Simulation summary

crystal  space group  case  theory  remark  result
Si  Fd-3m, #227  Ti on Si's site at the 90° Shockley partial, Burgers vector 1/6⟨112⟩, line along ⟨110⟩, glide plane (111), core structure: glide set, with the single-period reconstruction, one defect per 15.4 Å of line  r2SCAN  this method missed its lab check; the clean core has a lower form, which was corrected for  binding energy to the dislocation (positive if they attract, Fermi level 0.08 eV above the valence band) 1.45 eV; binding energy to the dislocation (positive if they attract, Fermi level 0.59 eV above the valence band) 1.45 eV
SiC  P63mc  P on C's site at the C core of the basal 90° Shockley partial, 4H polytype, Burgers vector 1/3⟨1-100⟩, line along ⟨11-20⟩, glide plane (0001), core structure: glide set, with the double-period reconstruction, one defect per 12.3 Å of line  r2SCAN  this method missed its lab check in Si  binding energy to the dislocation (positive if they attract, charge +1) 1.77 eV